alpha-quartz SiO2 (space group P3221), Hf on Si's site next to N on O's site by DFT-r2SCAN (remark: the host may rearrange around Hf_Si–N_O(+4); Hf_Si–N_O(+4) may not be converged; Hf_Si–N_O(+3) may not be converged) => (4+/3+) level relative to the valence band maximum -0.79 eV
Bi4(P2Se6)3 (space group P-1), N on Se's site, site 2i at 0.3 0.19 0.24, in the growth that favours it most by r2SCAN+rVV10 with HSE06 band edges (remark: further charges may be stable) => formation energy in the +3 charge state with the Fermi level at the valence band maximum 2.92 eV, formation energy in the 0 charge state with the Fermi level at the valence band maximum 2.56 eV, formation energy in the -1 charge state with the Fermi level at the valence band maximum 2.89 eV